Simulation summary

Calculations on Ti3Te (space group Pm-3n) with DFT (PBEsol) yield a calculated band gap Eg of 0.00 eV.
With DFT-LDA, we obtain for Cu2HgSiS3Se (space group Cm) a volume per atom of 19.1 Å³/atom.
With DFT (PBEsol), we obtain for Fe3PdPtNi7 (space group Pmmm) a magnetic moment per atom of 1.17 Bohr magnetons per atom.
Calculations on CrN (space group I4/mmm) (+2% biaxial strain in the (110) plane, other dimensions held) with r2SCAN meta-GGA yield a magnetic moment per atom of 0.00 Bohr magnetons per atom.
Calculations on Ca2SnO4 (space group Fddd) (on the lattice of Sr2SnO4) with HSE06 hybrid DFT yield a calculated minimum direct energy gap of 3.756 eV and a median optical transition energy of 9.329 eV. As measured, unstrained Ca2SnO4 (Pbam) has a band gap of 5.05 eV.
With DFT-LDA, we obtain for Zr3TaPt4Pd8 (space group I4/mmm) (remark: doubtful: it includes the strain energy of another functional's geometry) an enthalpy of formation of -0.81 eV/atom.
With r²SCAN+D3(BJ), we obtain for TiVPtTe6 (space group Cm) a volume per atom of 26.6 Å³/atom.
With OFR2, we obtain for NbCoSn (space group P-62m) (remark: doubtful: it includes the strain energy of another functional's geometry) an enthalpy of formation of -0.09 eV/atom.